Simulation summary

cleavage of chain-like *C6 into *CCCC and *C2 on the Si-terminated (10-12) facet of TaSi2, chain-C6: a chain of bare carbon atoms
functional: harmonic transition-state theory on RPBE//rev-vdW-DF2
log10 k_fwd (s⁻¹) at 200 °C: 0.1
log10 k_fwd (s⁻¹) at 300 °C: 2.5
log10 k_fwd (s⁻¹) at 400 °C: 4.2
log₁₀(k_−1/s⁻¹), reverse step, per site with θ = 1 for each reacting adsorbate, T = 300 °C: 2.2

a-SiC:H with 42 at.% H (modeled as Si40C44H60), one NO molecule, at one cell's lowest site, centred 2.91 Å from the nearest atom of the undisturbed glass, closest contact O to H 2.60 Å, at rest
functional: r2SCAN+rVV10
remark: the glass is a bond-switching model; the search can miss sites where the gas takes an electron or reacts
harmonic vibrational frequency of the guest's highest mode with the glass atoms frozen: 1960 cm^-1
2nd highest harmonic eigenfrequency of the guest with the glass immobilised: 90 cm^-1
harmonic wavenumber ν̃ of the 3rd highest guest mode in a rigid glass matrix: 70 cm^-1
rigid-host harmonic frequency ω of guest mode 4 (in descending order of frequency): 60 cm^-1
rigid-host harmonic frequency ω of guest mode 5 (in descending order of frequency): 40 cm^-1
rigid-host harmonic frequency ω of guest mode 6 (in descending order of frequency): 40 cm^-1

the gas-phase reaction [Sb(OiPr)3]2 → 2 Sb(OiPr)3
functional: ωB97M-V//PBE0-D3(BJ)
remark: not checked against measurements
ΔH_298K of dissociation: 65.0 kJ mol⁻¹
reaction Gibbs free energy at 298 K and 1 bar: 0.0 kJ mol⁻¹
reaction Gibbs free energy at 500 K and 1 bar: -47 kJ mol⁻¹
reaction Gibbs free energy at 700 K and 1 bar: -93 kJ mol⁻¹

CoSi2 (cobalt disilicide) (Fm-3m), suspended (100)-oriented film, 1.24 nm in thickness,, 9 atomic layers, both faces Si-terminated, with 7.1 H atoms/nm² adsorbed in an ordered layer on the top face
functional: RPBE on rescaled r2SCAN geometries
remark: not checked against measurements
E_ads per H atom (vs. ½ H2, negative = exothermic, ZPE excluded): -0.51 eV

gaseous GaBr3(py)⁺, doublet, cation of: tribromo(pyridine)gallium
functional: ωB97X-D3(BJ)
maximum Hirshfeld spin population on a single Br atom: 0.50
Hirshfeld spin population on the pyridine ligand: 0.00

SrZn2Ge2 (I4/mmm), r2SCAN structure
functional: LAK + Boltzmann transport with a constant relaxation time
remark: the same calculation in r2SCAN missed its lab check on Hall coefficients for a constant mean free path
ordinary Hall effect (OHE) coefficient in a weak a-axis magnetic field at 295 K (negative for electrons): 9.32 ×10⁻¹⁰ m³/C
ordinary part of the weak-field Hall coefficient at 295 K for H//c (RH < 0 if electron-like): 2.53 ×10⁻¹⁰ m³/C
ordinary RH at 295 K (low-field limit, directional average, negative if electron-like): 7.06 ×10⁻¹⁰ m³/C

clean m-HfO2(-111) surface with an adsorbed Sb_5 cluster, lowest form found, unreacted with the surface
functional: PBEsol
remark: the same calculation in r2SCAN+rVV10 missed its lab check
−E_form per atom of the adsorbed cluster, relative to isolated adatoms (positive = stable): 1.39 eV
reaction energy for cluster(N) → cluster(N−1) + isolated adatom, all adsorbed: 0.96 eV
cluster binding energy per atom with respect to atoms in vacuum (> 0 if bound): 2.66 eV
E_frag (3 + 2 atoms, fragments adsorbed): 0.85 eV

amorphous In-Ga-Zn oxide (In:Ga:Zn = 10:1:1), H atom (neighbours In at 1.90 Å (which has 5 O), In at 2.25 Å (4 O); nearest O at 2.71 and 2.80 Å) at an O vacancy holding one H (charge +1; as H on metal; the missing O was bonded to 3 In; nearest metals In at 2.1 Å, In at 2.3 Å, In at 2.4 Å, In at 2.9 Å and Zn at 3.2 Å)
functional: LAK on r2SCAN geometries
remark: such values missed their lab check, which had only other elements; a learned potential made the glass
²H quadrupolar coupling constant (C_Q): 0.034 MHz
asymmetry ηQ of the quadrupole coupling tensor: 0.62